When Mo diffusing interstitially in zinc-blende GaAs (path: the lowest for long-range travel, charge 0) is calculated with HSE06 (remark: a change of spin could lower the barrier; the same calculation in r2SCAN missed its lab check), the lowest principal value of the saddle's elastic dipole less the ground state's orientation average (positive if it expands the crystal) is 4.6 eV, the middle principal value of the saddle's elastic dipole less the ground state's orientation average (positive if it expands the crystal) is 10.5 eV and the highest principal value of the saddle's elastic dipole less the ground state's orientation average (positive if it expands the crystal) is 11.4 eV.
When Mo diffusing interstitially in wurtzite BeO in P63mc (path: the lowest for long-range travel within one plane, charge +2) is calculated with HSE06 (remark: the supercell may bias an open shell's anisotropy; not checked against measurements), the lowest principal value of the saddle's elastic dipole less the ground state's orientation average (positive if it expands the crystal) is -8.0 eV, the middle principal value of the saddle's elastic dipole less the ground state's orientation average (positive if it expands the crystal) is -3.6 eV and the highest principal value of the saddle's elastic dipole less the ground state's orientation average (positive if it expands the crystal) is 7.6 eV.
When Fe diffusing interstitially in c-BN (path: the lowest for long-range travel, charge 0) is calculated with HSE06 (remark: a rival form or path lies close; not checked against measurements), the lowest principal value of the saddle's elastic dipole less the ground state's orientation average (positive if it expands the crystal) is -22.8 eV, the middle principal value of the saddle's elastic dipole less the ground state's orientation average (positive if it expands the crystal) is 7.6 eV and the highest principal value of the saddle's elastic dipole less the ground state's orientation average (positive if it expands the crystal) is 23.2 eV.
When Ge diffusing interstitially in c-BAs (path: the lowest for long-range travel, charge 0) is calculated with PBEsol (remark: not checked against measurements), the lowest principal value of the saddle's elastic dipole less the ground state's orientation average (positive if it expands the crystal) is -10.9 eV, the middle principal value of the saddle's elastic dipole less the ground state's orientation average (positive if it expands the crystal) is -2.8 eV and the highest principal value of the saddle's elastic dipole less the ground state's orientation average (positive if it expands the crystal) is 6.3 eV.
We ran PBEsol on Co diffusing interstitially in o-HfO2 in Pca21 (path: the lowest for long-range travel along one line, charge 0) (remark: the supercell may bias an open shell's anisotropy; not checked against measurements) and found that its lowest principal value of the saddle's elastic dipole less the ground state's orientation average (positive if it expands the crystal) is 0.4 eV, its middle principal value of the saddle's elastic dipole less the ground state's orientation average (positive if it expands the crystal) is 4.2 eV and its highest principal value of the saddle's elastic dipole less the ground state's orientation average (positive if it expands the crystal) is 13.4 eV.
We ran r²SCAN on Si diffusing interstitially in cubic Y2O3 in Ia-3 (path: the lowest for long-range travel, charge 0) (remark: a rival form or path lies close; not checked against measurements) and found that its lowest principal value of the saddle's elastic dipole less the ground state's orientation average (positive if it expands the crystal) is -4.5 eV, its middle principal value of the saddle's elastic dipole less the ground state's orientation average (positive if it expands the crystal) is 1.7 eV and its highest principal value of the saddle's elastic dipole less the ground state's orientation average (positive if it expands the crystal) is 6.6 eV.
We ran r²SCAN on V_Zn-mediated Be_Zn diffusion in cubic ZnS (path: the lowest for long-range travel, charge -2) (remark: not checked against measurements) and found that its lowest principal value of the saddle's elastic dipole less the ground state's orientation average (positive if it expands the crystal) is -0.1 eV, its middle principal value of the saddle's elastic dipole less the ground state's orientation average (positive if it expands the crystal) is 2.0 eV and its highest principal value of the saddle's elastic dipole less the ground state's orientation average (positive if it expands the crystal) is 6.1 eV.